Calculated properties

We ran hybrid DFT (HSE06) on Nb on Hf's site next to interstitial H in monoclinic HfO2 [P21/c] (charge +1, spin 1/2, about C1 symmetry, nucleus: Hf with 7 O at 2.04 to 2.24 Å, 3.41 Å from the atom with the most spin) (remark: hardly checked against measurements for such a metal; the isotropic part lacks core polarization) and found that its principal ¹⁷⁷Hf hyperfine value (smallest in size) is 7.75 MHz, its principal ¹⁷⁷Hf hyperfine value (middle in size) is 8.12 MHz and its principal ¹⁷⁷Hf hyperfine value (largest in size) is 8.70 MHz.